Calculations on In2AlSb3 in C2221 with r2SCAN+D4 (remark: doubtful: it includes the strain energy of another functional's geometry) yield a ΔE vs. I-4m2 order of -5.744 meV/atom.
With PW91, we obtain for GeSc2Te4 in Cccm (remark: doubtful: it includes the strain energy of another functional's geometry) a ΔE vs. I-4m2 order of 11.08 meV/atom.